DFT-HSE06 predicts that La on Zr's site next to Ti on Hf's site in HfZrO4 (space group Pc) (polar orthorhombic phase, Hf and Zr in alternate (001) planes, charge -2, spin 1/2, about C1 symmetry) has a total spin-up minus spin-down population of the Hf atoms of 0.01 electrons, a total spin-up minus spin-down population of the La atoms of 0.00 electrons, a total spin-up minus spin-down population of the O atoms of 0.08 electrons, a total spin-up minus spin-down population of the Ti atoms of 0.90 electrons and a total spin-up minus spin-down population of the Zr atoms of 0.01 electrons.

DD-PBE0 on HSE06 geometries predicts that interstitial Ir in monoclinic HfO2 (space group P21/c) (charge +2, spin 1/2, about Ci symmetry) has a total spin-up minus spin-down population of the Hf atoms of 0.00 electrons, a total spin-up minus spin-down population of the Ir atoms of 0.77 electrons and a total spin-up minus spin-down population of the O atoms of 0.23 electrons.

DFT-HSE06 gives P on Si's site next to P on Si's site in HfSiO4 (space group I41/amd) (charge -1, spin 1/2, about C1 symmetry) (remark: this charge is never the stable one) a total spin-up minus spin-down population of the Hf atoms of 0.06 electrons, a total spin-up minus spin-down population of the O atoms of 0.41 electrons, a total spin-up minus spin-down population of the P atoms of 0.52 electrons and a total spin-up minus spin-down population of the Si atoms of 0.01 electrons.